DFT results

Task: estimate the r²SCAN result for the titanium niobium silicide TiNbSi (P-62m).
Answer: color coordinate L* 82, a* -2, CIE b* 17 and C* 17

Q: What does r²SCAN give for intermetallic Ni2Rh5 (I4/mmm) (remark: metallic, and in good metals electrons carry most of the heat)?
A: The Pugh's ratio B/G is 1.82, the compressional wave velocity is 6.13 km s⁻¹, the transverse sound velocity is 3.45 km s⁻¹, the average elastic wave velocity vm is 3.84 km s⁻¹, the θD is 487 K and the minimum lattice contribution to the thermal conductivity is 1.3 W/m·K.

Q: What does r²SCAN give for Ca2 O2 P3 Sc4 (I4/mmm)?
A: The shear modulus μ is 57.4 GPa, the elastic modulus is 144 GPa, the Poisson coefficient is 0.26, the ρ is 3.25 g/cm³, the bulk modulus −V(∂P/∂V) is 96.5 GPa and the A^U is 0.14.

Q: What does r²SCAN give for intermetallic ZrTiNi (Pnma)?
A: The per-atom electron population of the occupied Zr(4d) states is 3.2, the occupied Zr 4d band centre relative to EF is -1.84 eV, the per-atom electron population of the occupied Ti(3d) states is 2.9, the occupied Ti 3d band centre relative to EF is -1.76 eV, the per-atom electron population of the occupied Ni(3d) states is 8.7 and the occupied Ni 3d band centre relative to EF is -2.67 eV.

Task: estimate the r²SCAN result for intermetallic ScCoRhSn (F-43m).
Answer: mean Bader atomic volume of scandium 10.0 Å^3, mean Bader atomic volume of cobalt 14.7 Å^3, mean Bader atomic volume of rhodium 20.3 Å^3 and mean Bader atomic volume of tin 18.6 Å^3

Q: What does r2SCAN+rVV10 give for intermetallic Ba2Pt3AgBi4 (P-4m2)?
A: The unscreened intraband plasma energy is 3.69 eV, the lowest bare plasma energy over all polarisations is 2.56 eV, the energy of the lowest-lying plasmon is 11.07 eV, the solar absorptance αs (opaque) is 46 %, the fraction of daylight transmitted by a 10-nm-thick film is 36 % and the width of the hyperbolic region is 0.00 eV.

Task: estimate the r²SCAN result for Ac2Au4ZnSi3 (P-4m2).
Answer: mean Bader atomic volume of actinium 24.0 Å^3, mean Bader atomic volume of gold 24.0 Å^3, mean Bader atomic volume of zinc 14.4 Å^3 and mean Bader atomic volume of silicon 16.5 Å^3

Task: estimate the r²SCAN result for intermetallic ScZrTi (P-3m1).
Answer: electric field gradient (EFG) Vzz at scandium nuclei -1.20 ×10²¹ V/m², Sc-site field-gradient asymmetry parameter 0.00, modulus of the scandium nuclear quadrupole coupling e²Qq/h 6.40 MHz, highest Sc NQR frequency 1.37 MHz, electric field gradient (EFG) Vzz at zirconium nuclei 4.82 ×10²¹ V/m² and Zr-site field-gradient asymmetry parameter 0.00